Computed values

According to PET-MAD-S 1.6 (machine-learned potential), cubic silver tantalate has a lowest zone-center optical phonon frequency (negative if imaginary) of -32.05 1/cm.
At the Stillinger-Weber (force field) level, a freestanding sheet of molybdenum diselenide (+2% in-plane uniaxial strain perpendicular to the shortest lattice vector, other dimensions fixed) shows a lowest zone-center optical phonon frequency (negative if imaginary) of 166.3 1/cm.
At the DFT-PBEsol level, hexagonal ordered Si0.25Ge0.75 (#187) (+2% uniaxial deformation along [1-100], cell otherwise fixed) shows a lowest zone-center optical phonon frequency (negative if imaginary) of 48.49 1/cm.
At the MACE-MPA-0 (machine-learned potential) level, monoclinic Hf3Si3N8 (#5) shows a lowest zone-center optical phonon frequency (negative if imaginary) of 79.57 1/cm.
According to PET-MAD-S 1.6 (machine-learned potential), tetragonal HfSi4C5 (#82) has a lowest zone-center optical phonon frequency (negative if imaginary) of 207.2 1/cm.
At the MACE-MPA-0 (machine-learned potential) level, monoclinic Y2HfZrO7 (#8) shows a lowest zone-center optical phonon frequency (negative if imaginary) of -32.89 1/cm.
At the PW91 level, NiAs-type nickel(II) telluride shows a lowest zone-center optical phonon frequency (negative if imaginary) of 109.5 1/cm.
According to MACE-MPA-0 (machine-learned potential), tetragonal RbLaSi2O6 (#123) has a lowest zone-center optical phonon frequency (negative if imaginary) of 139.9 1/cm.
At the DFT-PBEsol level, trigonal In3GaAl2Sb6 (#156) shows a lowest zone-center optical phonon frequency (negative if imaginary) of 24.89 1/cm.
According to revPBE+D3, Zn2SSe (P-4m2) (+0.8% biaxial strain in the (110) plane) has a lowest zone-center optical phonon frequency (negative if imaginary) of 58.30 1/cm.
According to PET-MAD-S 1.6 (machine-learned potential), Nb6CN2 (P312) has a lowest zone-center optical phonon frequency (negative if imaginary) of 108.7 1/cm.
According to DFT-PBEsol, rhombohedral BiAlO3 (#167) has a lowest zone-center optical phonon frequency (negative if imaginary) of -112.8 1/cm, a one-third of the trace of the high-frequency dielectric tensor of 7.080, a static refractive index n(0) averaged over directions of 2.661 and an extraordinary minus ordinary refractive index of 0.073.